DFT results

Ag6Zn6In (space group P6/mmm) | r2SCAN meta-GGA | avg. Bader charge (Ag) -0.22 e | avg. Bader charge (Zn) 0.14 e | avg. Bader charge (In) 0.45 e
NaCuThTe3 (space group Cmcm) | r2SCAN+rVV10 | avg. Bader charge (Na) 0.87 e | avg. Bader charge (Cu) 0.12 e | avg. Bader charge (Th) 2.02 e | avg. Bader charge (Te) -1.00 e
calcium silver hafnium fluoride (CaAg₂HfF₈) (space group Pmmm, orthorhombic) | r2SCAN meta-GGA | avg. Bader charge (Ag) 0.81 e | avg. Bader charge (Ca) 1.70 e | avg. Bader charge (Hf) 2.94 e | avg. Bader charge (F) -0.78 e
Sr(OH)Br (space group C2/m) | r2SCAN meta-GGA | avg. Bader charge (Sr) 1.63 e | avg. Bader charge (O) -1.36 e | avg. Bader charge (H) 0.55 e | avg. Bader charge (Br) -0.82 e
α-Ti₆Sn₅ | r2SCAN meta-GGA | avg. Bader charge (Ti) 0.91 e | avg. Bader charge (Sn) -1.09 e
C₈H₇N₃ (space group P2₁/c, monoclinic) | r2SCAN+rVV10 | avg. Bader charge (C) 0.24 e | avg. Bader charge (H) 0.14 e | avg. Bader charge (N) -0.96 e
WMo₃Se₄S₄ (space group P3m1, trigonal) | r2SCAN+rVV10 | avg. Bader charge (W) 1.15 e | avg. Bader charge (Mo) 1.23 e | avg. Bader charge (Se) -0.54 e | avg. Bader charge (S) -0.67 e
sodium copper cadmium sulfide (NaCuCdS₂) (space group P3m1, trigonal) | r2SCAN meta-GGA | avg. Bader charge (Na) 0.86 e | avg. Bader charge (Cu) 0.39 e | avg. Bader charge (Cd) 0.90 e | avg. Bader charge (S) -1.08 e
nickel platinum boride (Ni₆PtB₃) (space group P2₁/m, monoclinic) | r2SCAN meta-GGA | avg. Bader charge (Ni) 0.14 e | avg. Bader charge (Pt) -0.51 e | avg. Bader charge (B) -0.10 e
Y-Cu-Au-Al compound Y₂Cu₃AuAl₄ (space group P4̄m2, tetragonal) | r2SCAN meta-GGA | avg. Bader charge (Y) 1.70 e | avg. Bader charge (Cu) -1.97 e | avg. Bader charge (Au) -2.32 e | avg. Bader charge (Al) 1.21 e
Ti-Nb-Ga compound TiNb₂Ga₄ (space group I4/mmm, tetragonal) | r2SCAN meta-GGA | avg. Bader charge (Ti) 1.29 e | avg. Bader charge (Nb) 0.66 e | avg. Bader charge (Ga) -0.65 e
YTeSe (space group Immm, orthorhombic) | r2SCAN+rVV10 | avg. Bader charge (Y) 1.91 e | avg. Bader charge (Te) -0.64 e | avg. Bader charge (Se) -1.27 e
cesium lithium iodide (CsLi₂I₃) (space group P4̄m2, tetragonal) | r2SCAN+rVV10 | avg. Bader charge (Cs) 0.81 e | avg. Bader charge (Li) 0.89 e | avg. Bader charge (I) -0.87 e
La-Fe-Ga compound La₈FeGa₂ (space group C2/m, monoclinic) | r2SCAN meta-GGA | avg. Bader charge (La) 0.64 e | avg. Bader charge (Fe) -1.61 e | avg. Bader charge (Ga) -1.77 e
lead magnesium bromide (PbMgBr₄) (space group P2/m, monoclinic) | r2SCAN+rVV10 | avg. Bader charge (Pb) 1.17 e | avg. Bader charge (Mg) 1.72 e | avg. Bader charge (Br) -0.72 e
strontium gold iodide (Sr₃AuI₃) (space group P2₁/m, monoclinic) | r2SCAN+rVV10 | avg. Bader charge (Sr) 1.43 e | avg. Bader charge (Au) -1.84 e | avg. Bader charge (I) -0.82 e
Ta-Mn-Pt compound TaMn₂Pt₃ (space group P4/mmm, tetragonal) | r2SCAN meta-GGA | avg. Bader charge (Ta) 1.25 e | avg. Bader charge (Mn) 0.92 e | avg. Bader charge (Pt) -1.03 e
Sr-Ag-Zn compound Sr₅AgZn₂ (space group I4/mcm, tetragonal) | r2SCAN meta-GGA | avg. Bader charge (Sr) 1.12 e | avg. Bader charge (Ag) -2.26 e | avg. Bader charge (Zn) -1.60 e
strontium gold oxide (Sr₆Au₂O) (space group P2₁/c, monoclinic) | r2SCAN meta-GGA | avg. Bader charge (Sr) 1.15 e | avg. Bader charge (Au) -2.64 e | avg. Bader charge (O) -1.59 e
TiRhPtCu (space group Pmmm) | r2SCAN meta-GGA | avg. Bader charge (Ti) 1.59 e | avg. Bader charge (Rh) -0.63 e | avg. Bader charge (Pt) -1.04 e | avg. Bader charge (Cu) 0.08 e
TlAlO2 (space group R32) | r2SCAN meta-GGA | avg. Bader charge (Tl) 0.71 e | avg. Bader charge (Al) 2.57 e | avg. Bader charge (O) -1.64 e
barium tin oxide (BaSn₃O₄) (space group P6̄2c, hexagonal) | r2SCAN meta-GGA | avg. Bader charge (Ba) 1.58 e | avg. Bader charge (Sn) 1.28 e | avg. Bader charge (O) -1.35 e
Zn2InSbO6 (space group C2/c) | r2SCAN meta-GGA | avg. Bader charge (Zn) 1.34 e | avg. Bader charge (In) 1.98 e | avg. Bader charge (Sb) 3.02 e | avg. Bader charge (O) -1.28 e
strontium bismuth tin selenide (Sr₂BiSnSe₅) (space group Cmc2₁, orthorhombic) | r2SCAN+rVV10 | avg. Bader charge (Sr) 1.55 e | avg. Bader charge (Bi) 1.08 e | avg. Bader charge (Sn) 1.03 e | avg. Bader charge (Se) -1.04 e
lanthanum gallium telluride (LaGaTe₂) (space group R3̄m, rhombohedral) | r2SCAN+rVV10 | avg. Bader charge (La) 1.70 e | avg. Bader charge (Ga) 0.46 e | avg. Bader charge (Te) -1.08 e
gadolinium bismuth oxide (Gd₃Bi₂O₈) (space group Cm, monoclinic) | r2SCAN meta-GGA | avg. Bader charge (Gd) 2.15 e | avg. Bader charge (Bi) 2.02 e | avg. Bader charge (O) -1.31 e
hafnium iron germanide (Hf₂FeGe) (space group P2₁/m, monoclinic) | r2SCAN meta-GGA | avg. Bader charge (Hf) 1.38 e | avg. Bader charge (Fe) -1.20 e | avg. Bader charge (Ge) -1.55 e
Nb-V-Rh compound NbV₅Rh₂ (space group P4̄m2, tetragonal) | r2SCAN meta-GGA | avg. Bader charge (Nb) 0.58 e | avg. Bader charge (V) 0.68 e | avg. Bader charge (Rh) -1.98 e
silver cadmium antimonide (AgCdSb) (space group F4̄3m, cubic) | r2SCAN+rVV10 | avg. Bader charge (Ag) -0.25 e | avg. Bader charge (Cd) 0.46 e | avg. Bader charge (Sb) -0.20 e
Co-Ni-Pt compound Co₂NiPt₉ (space group P4/mmm, tetragonal) | r2SCAN meta-GGA | avg. Bader charge (Co) 0.79 e | avg. Bader charge (Ni) 0.53 e | avg. Bader charge (Pt) -0.23 e
TlLu(CO3)2 (space group C2/c) | r2SCAN meta-GGA | avg. Bader charge (Tl) 0.84 e | avg. Bader charge (Lu) 2.33 e | avg. Bader charge (C) 2.39 e | avg. Bader charge (O) -1.33 e
cesium mercury sulfide (Cs₂Hg₃S₄) (space group Ibam, orthorhombic) | r2SCAN+rVV10 | avg. Bader charge (Cs) 0.82 e | avg. Bader charge (Hg) 0.50 e | avg. Bader charge (S) -0.79 e